Calculated properties

crystal; system; method; remark; result
amorphous In-Zn oxide (In:Zn = 5:1); "O atom (bonded to 3 In and 1 Zn; 3.29 Å from the defect) at interstitial H (charge +1; as a hydroxyl; nearest metals In at 2.6 Å, In at 2.7 Å, In at 2.8 Å, In at 2.9 Å and In at 3.0 Å)"; HSE06 on r²SCAN geometries; "such values missed their lab check; a learned potential made the glass"; ¹⁷O quadrupole coupling C_Q (eQV_zz/h) 2.52 MHz
intermediate of the gas-phase ligand exchange Ir(acac)(cod) + AlCl3 → Ir(cod)Cl + Al(acac)Cl2; "singlet, with both the old and the new bonds; acac: acetylacetonate, cod: 1,5-cyclooctadiene"; ωB97M-V//ωB97X-D3(BJ); not checked against measurements; enthalpy minus the summed enthalpies of the isolated reactants, all at 298 K -145.3 kJ/mol